| formula | symmetry | system | theory | result | experiment |
|---|---|---|---|---|---|
| o-DyMnO3 | - | - | r2SCAN+U | ρ_calc 7.79 g/cm³; energy above the convex hull of competing phases -32 meV atom⁻¹ | - |
| Rb2CrMnAs2 | No. 49 | - | r2SCAN+rVV10 | ρ_calc 4.54 g/cm³; energy above the convex hull of competing phases 23 meV atom⁻¹; atomisation energy per atom 3.00 eV per atom; Fermi-level density of states 0.33 per eV per atom | - |
| perovskite YFeO3 | - | - | r2SCAN+U | ρ_calc 5.67 g/cm³ | density = 5.667 g/cm³ (perovskite, from unit-cell volume) |
| Ba2LaSbO6 | No. 148 | - | r²SCAN | ρ_calc 6.49 g/cm³; energy above the convex hull of competing phases -78 meV atom⁻¹; atomisation energy per atom 5.62 eV per atom | - |
| Eu2SiO4 | P21/m | - | GGA-PBE | ρ_calc 6.15 g/cm³; atomisation energy per atom 5.89 eV per atom; Fermi-level density of states 0.13 per eV per atom | Eu2SiO4 (monoclinic, P21/c): density = 6.67 g/cm³ (single crystal, 293 K) |
| Sc2B3C9 | No. 6 | - | GGA-PBE | ρ_calc 2.97 g/cm³; energy above the convex hull of competing phases 77 meV atom⁻¹; atomisation energy per atom 7.22 eV per atom; Fermi-level density of states 0.16 per eV per atom | - |
| Tl3VBr5 | No. 193 | - | r2SCAN+U | ρ_calc 6.38 g/cm³; energy above the convex hull of competing phases 45 meV atom⁻¹ | - |
| BaMgPb | No. 129 | - | r²SCAN | ρ_calc 5.97 g/cm³; atomisation energy per atom 2.83 eV per atom; Fermi-level density of states 0.08 per eV per atom | - |
| PtGeI6 | No. 148 | - | rev-vdW-DF2 | ρ_calc 5.58 g/cm³ | - |
| LiTlO2 | No. 26 | - | r²SCAN | ρ_calc 7.48 g/cm³ | - |
| LaMgIn | No. 194 | treated as non-magnetic | r²SCAN | ρ_calc 5.38 g/cm³; atomisation energy per atom 3.15 eV per atom; Fermi-level density of states 0.242 per eV per atom | - |
| Cu4FeS12 | No. 10 | - | GGA-PBE | ρ_calc 4.00 g/cm³; energy above the convex hull of competing phases 84 meV atom⁻¹; atomisation energy per atom 3.38 eV per atom; Fermi-level density of states 0.61 per eV per atom | - |
| Y4MgNi2BiF | No. 140 | - | r²SCAN | ρ_calc 6.10 g/cm³; atomisation energy per atom 4.49 eV per atom; Fermi-level density of states 0.751 per eV per atom | - |
| ordered Sr0.5Ca0.5Ga2 | No. 187 | - | r²SCAN | ρ_calc 4.94 g/cm³; energy above the convex hull of competing phases 31 meV atom⁻¹; atomisation energy per atom 3.11 eV per atom; Fermi-level density of states 0.22 per eV per atom | - |
| (POCl3)(Cl2) | No. 160 | - | r2SCAN+D4 | ρ_calc 2.01 g/cm³; energy above the convex hull of competing phases 18 meV atom⁻¹ | - |
| SrLa3MgNiO8 | No. 8 | - | r2SCAN+U | ρ_calc 6.40 g/cm³; energy above the convex hull of competing phases -4 meV atom⁻¹ | - |
| ThTi2N4 | P21 | - | r²SCAN | ρ_calc 6.91 g/cm³; energy above the convex hull of competing phases 38 meV atom⁻¹; atomisation energy per atom 6.64 eV per atom | - |
| CaNiC2 | No. 9 | - | r²SCAN | ρ_calc 4.09 g/cm³; energy above the convex hull of competing phases -74 meV atom⁻¹; atomisation energy per atom 5.76 eV per atom | - |
| TiNb2MoN4 | No. 166 | - | GGA-PBE | ρ_calc 7.73 g/cm³; energy above the convex hull of competing phases 32 meV atom⁻¹; atomisation energy per atom 6.90 eV per atom; Fermi-level density of states 0.44 per eV per atom | - |
| PtSeS | P3m1 | - | r2SCAN+rVV10 | ρ_calc 8.55 g/cm³; energy above the convex hull of competing phases 11 meV atom⁻¹; atomisation energy per atom 4.37 eV per atom | - |
| K2LiScSb2 | No. 72 | - | GGA-PBE | ρ_calc 3.14 g/cm³; atomisation energy per atom 2.85 eV per atom | - |
| Cs4CoFe3O8 | No. 1 | - | r2SCAN+U | ρ_calc 4.95 g/cm³; energy above the convex hull of competing phases 4 meV atom⁻¹ | - |
| K3(SeO4)F | No. 140 | - | r²SCAN | ρ_calc 3.06 g/cm³; energy above the convex hull of competing phases 0 meV atom⁻¹; atomisation energy per atom 3.78 eV per atom | - |
| Co2V2O7 | No. 15 | - | r2SCAN+U | ρ_calc 3.73 g/cm³ | - |